First-principles data

(001)-oriented polar orthorhombic HfO₂ film (space group Pca2_1) between two short-circuited RhAl(110) electrodes, single-domain slab with 8 cation planes, RhAl in the CsCl structure strained to fit it, atomically abrupt interfaces, polarization measured from the cubic fluorite structure | PBEsol on r2SCAN+rVV10 geometries (remark: not checked against measurements) | electric field across the film thickness (negative when opposing the polarisation): 3.5 MV/cm